Rb<sub>2</sub>PbSn<sub>2</sub>Se<sub>4</sub> (C2/m)
functional: PET-OMat-S (machine-learned potential)
E<sub>f</sub>: -0.73 eV per atom

BaPbZr<sub>2</sub>O<sub>6</sub> (Pmm2)
functional: SevenNet-l3i5 (machine-learned potential)
E<sub>f</sub>: -2.82 eV per atom

MgAu<sub>2</sub>Ga (Fm-3m)
functional: LAK
E<sub>f</sub>: -0.27 eV per atom

V<sub>2</sub>Ti<sub>4</sub>C<sub>3</sub>N<sub>3</sub> (P3m1)
functional: r2SCAN meta-GGA
E<sub>f</sub>: -0.89 eV per atom

Zr<sub>3</sub>V<sub>2</sub>C<sub>3</sub>N<sub>2</sub> (I4/mmm)
functional: MACE-MPA-0 (machine-learned potential)
E<sub>f</sub>: -0.95 eV per atom

Zr<sub>3</sub>Ti<sub>3</sub>CoSeS (P-6)
functional: MACE-MPA-0 (machine-learned potential)
E<sub>f</sub>: -0.77 eV per atom

WCr<sub>4</sub>Al (F-43m)
functional: DFT (PBEsol)
E<sub>f</sub>: -0.05 eV per atom

NiAuSn (F-43m)
functional: SevenNet-0 (machine-learned potential)
E<sub>f</sub>: 0.10 eV per atom

NbW<sub>2</sub>Re<sub>4</sub> (I4mm)
functional: r2SCAN meta-GGA
E<sub>f</sub>: 0.05 eV per atom

NbSn (I4/mmm)
functional: r2SCAN+rVV10
remark: doubtful: it includes the strain energy of another functional's geometry
E<sub>f</sub>: -0.08 eV per atom

AgCuZnSnSe<sub>4</sub> (C2), C2 configuration
functional: vdW-DF3-opt1
remark: doubtful: it includes the strain energy of another functional's geometry
E<sub>f</sub>: -0.31 eV per atom

ZnB2SiO6 (R-3)
functional: GAM
E<sub>f</sub>: -1.95 eV per atom

Hf<sub>6</sub>GeSi (Pm-3)
functional: r2SCAN+rVV10
remark: doubtful: it includes the strain energy of another functional's geometry
E<sub>f</sub>: -0.25 eV per atom

Y<sub>2</sub>Ni<sub>3</sub>AlGe<sub>4</sub> (P-4m2)
functional: DFT (PBEsol)
E<sub>f</sub>: -0.74 eV per atom

Pd<sub>5</sub>Ge (Cmme)
functional: LAK
remark: doubtful: it includes the strain energy of another functional's geometry
E<sub>f</sub>: -0.17 eV per atom

Ag<sub>2</sub>HgSnS<sub>2</sub>Te<sub>2</sub> (C2)
functional: TPSS
remark: doubtful: it includes the strain energy of another functional's geometry
E<sub>f</sub>: -0.12 eV per atom

Cr<sub>4</sub>Sn (I4/m)
functional: PET-OMat-S (machine-learned potential)
E<sub>f</sub>: 0.23 eV per atom

Cs2RuCl2Br4 (I4/mmm)
functional: DFT (PBEsol)
E<sub>f</sub>: -1.21 eV per atom

BaIn<sub>6</sub>Sn<sub>2</sub> (P4/mmm)
functional: AM05
remark: doubtful: it includes the strain energy of another functional's geometry
E<sub>f</sub>: -0.16 eV per atom

SrAlBi2 (P4/mmm)
functional: PET-OMAD-S (machine-learned potential)
E<sub>f</sub>: -0.34 eV per atom

V3Cr3Ge2 (R32)
functional: MS1
remark: doubtful: it includes the strain energy of another functional's geometry
E<sub>f</sub>: -0.24 eV per atom

Ag<sub>4</sub>Mg<sub>5</sub>Tl (P4/mmm)
functional: r2SCAN meta-GGA
E<sub>f</sub>: -0.18 eV per atom

C<sub>6</sub>H<sub>22</sub>Br<sub>4</sub>N<sub>2</sub>Sn (P-1)
functional: HSE06+D3(BJ)
remark: doubtful: it includes the strain energy of another functional's geometry
E<sub>f</sub>: -0.38 eV per atom

Ta<sub>4</sub>IrRhAl<sub>6</sub> (P-3m1)
functional: r2SCAN meta-GGA
E<sub>f</sub>: -0.65 eV per atom